First-principles data

SrYRh4 (F-43m) by r2SCAN → free-carrier plasma frequency 4.49 eV, rms Fermi velocity ⟨v_F²⟩^(1/2) 4.62 ×10⁵ m/s, product of resistivity and mean free path 12.0 ×10⁻¹⁶ Ω m²
ScZrRuCu (F-43m, no. 216) by r2SCAN → free-carrier plasma frequency 4.52 eV, rms Fermi velocity ⟨v_F²⟩^(1/2) 4.71 ×10⁵ m/s, product of resistivity and mean free path 11.7 ×10⁻¹⁶ Ω m²
Sc6Co5Pd (Cmmm, no. 65) by r2SCAN → free-carrier plasma frequency 4.37 eV, rms Fermi velocity ⟨v_F²⟩^(1/2) 5.69 ×10⁵ m/s, product of resistivity and mean free path 15.4 ×10⁻¹⁶ Ω m², lowest free-carrier plasma energy 4.28 eV, largest principal value of ωp 4.47 eV, resistivity scaling figure of merit ρλ for the best axis 14.7 ×10⁻¹⁶ Ω m²
Y4ScCu5 (P4/mmm) by r2SCAN → free-carrier plasma frequency 4.81 eV, rms Fermi velocity ⟨v_F²⟩^(1/2) 5.68 ×10⁵ m/s, product of resistivity and mean free path 12.4 ×10⁻¹⁶ Ω m², lowest free-carrier plasma energy 3.92 eV, largest principal value of ωp 5.20 eV, resistivity scaling figure of merit ρλ for the best axis 10.5 ×10⁻¹⁶ Ω m²
FeNi2Pt6 (Fmmm) by r2SCAN → free-carrier plasma frequency 6.49 eV, rms Fermi velocity ⟨v_F²⟩^(1/2) 6.46 ×10⁵ m/s, product of resistivity and mean free path 8.53 ×10⁻¹⁶ Ω m², lowest free-carrier plasma energy 5.79 eV, largest principal value of ωp 6.85 eV, resistivity scaling figure of merit ρλ for the best axis 7.60 ×10⁻¹⁶ Ω m²
NiSn (P6/mmm, no. 191) by r2SCAN → free-carrier plasma frequency 4.64 eV, rms Fermi velocity ⟨v_F²⟩^(1/2) 4.76 ×10⁵ m/s, product of resistivity and mean free path 12.1 ×10⁻¹⁶ Ω m², lowest free-carrier plasma energy 3.74 eV, largest principal value of ωp 6.04 eV, resistivity scaling figure of merit ρλ for the best axis 8.35 ×10⁻¹⁶ Ω m²
Ag3Br4 (I41/amd, no. 141) by r2SCAN+rVV10 → free-carrier plasma frequency 1.92 eV, rms Fermi velocity ⟨v_F²⟩^(1/2) 2.33 ×10⁵ m/s, product of resistivity and mean free path 32.0 ×10⁻¹⁶ Ω m², lowest free-carrier plasma energy 0.49 eV, largest principal value of ωp 2.33 eV, resistivity scaling figure of merit ρλ for the best axis 21.9 ×10⁻¹⁶ Ω m²
AgIn6Ga2 (C2/m, no. 12) by r2SCAN → free-carrier plasma frequency 7.05 eV, rms Fermi velocity ⟨v_F²⟩^(1/2) 11.3 ×10⁵ m/s, product of resistivity and mean free path 11.6 ×10⁻¹⁶ Ω m², lowest free-carrier plasma energy 5.64 eV, largest principal value of ωp 8.47 eV, resistivity scaling figure of merit ρλ for the best axis 8.35 ×10⁻¹⁶ Ω m²